Simulation summary

Ta adatom on Al/Ta-terminated D022 Al3Ta(112), surface reconstruction not considered by RPBE + transition-state theory with r2SCAN vibrations (remark: the same calculation in r2SCAN missed its lab check on pure metals' adatoms; its lowest form is Ta on Al's site plus Al adatom; a lower path may exist; uses lower magnetic states in which it wasn't relaxed) -> log₁₀(D_∥ / cm² s⁻¹) of the defect at 300 °C, parallel to [11-1] -20.0, log₁₀ δD (surface mass transport, cm³/s, 100 °C, along [11-1], stoichiometric) -56.4, log₁₀ δD (surface mass transport, cm³/s, 300 °C, along [11-1], stoichiometric) -39.9, log₁₀ δD (surface mass transport, cm³/s, 400 °C, along [11-1], stoichiometric) -35.3
otherwise hydrogen-terminated Si(001) 2x1 surface with non-rebonded SB-type steps, reaction SiH4(g) → SiH3* + H* (dissociative adsorption) at two neighbouring atoms of a step's edge (bare Si and bare Si), slab model with a 4.73 nm² lateral cell by transition-state theory on RPBE//r2SCAN+rVV10 (remark: r2SCAN+rVV10 missed its lab check on barriers; a spin crossing wasn't calculated) -> lg(r/s⁻¹) per free surface site, gas → TS, 1 Torr, 400 °C -0.7, lg(r/s⁻¹) per free surface site, gas → TS, 1 Torr, 600 °C 0.1, lg(r/s⁻¹) per free surface site, gas → TS, 1 Torr, 800 °C 0.7, lg(r/s⁻¹) per free surface site, gas → TS, 1 Torr, 1000 °C 1.1
a-InGaZnO4 at a low density of 5.53 g/cm³, nearest metal to an H on metal at an O vacancy holding one H (charge +1) by r²SCAN (remark: such values missed their lab check, which had only other elements; a learned potential made the glass; some sites aren't minima in HSE06; some sites include a lasting rearrangement of the glass) -> mean magnitude of the ¹¹⁵In quadrupolar coupling constant C_Q over 6 sites where that atom is In 243 MHz, minimum magnitude of the ¹¹⁵In quadrupolar coupling constant C_Q over 6 In sites 181 MHz, maximum magnitude of the ¹¹⁵In quadrupolar coupling constant C_Q over 6 In sites 315 MHz, 1σ dispersion in the magnitude of C_Q (e²qQ/h) for ¹¹⁵In over 6 indium sites 53 MHz
bare Ir(111), adsorbed product of the step W(CO)5* → W(CO)4* + CO* (earlier: W(CO)6 dissociates at its bond to CO), coverage 0.98 per nm² by r2SCAN on r2SCAN+rVV10 geometries (remark: the product may have lower forms) -> work function after adsorption 5.83 eV